Within DFT-PBEsol, HfPtSi (space group Pnma) is found to have a minimum optical phonon frequency ω_min at the Γ point (imaginary modes negative) of 72.66 cm^-1.

Cu2ZnTiS4 (space group I-42m) was studied in DFT-PBEsol, where its minimum optical phonon frequency ω_min at the Γ point (imaginary modes negative) equals 69.77 cm^-1.